DFT results

* hydroxylated w-ZnO(0001) with a bridging OH coverage of 5.6 nm⁻², surface Zn atom (bonded to 3 O, and to O of the adsorbate; 1.3 Å below the adsorbate-free surface's top heavy atom) beside the adsorbed product of the step O-SnMe3* + H2O → O-SnMe2(OH)* + CH4 (earlier: SnMe4 binds at O-H and loses Me as CH4), coverage 0.92 per nm²: PBEsol ΔSCF on r2SCAN+rVV10 geometries (remark: its lab check passed, but had no case like this; the slab has an unscreened polarization field; the slab's own field lowers the top's lines by roughly 0.2 eV against the substrate's; its calibration, in a metal, may not carry over; the product may have lower forms) core-level Zn 2p3/2 binding energy (from the vacuum level of the adsorbate-free surface, calibrated to one measured line) 1024.13 eV